DFT results

| Crystal | Space group | Theory | Static dielectric constant |
|---|---|---|---|
| YSeCl | P2$_1$/m, #11 | r²SCAN+D4 | 8.5 |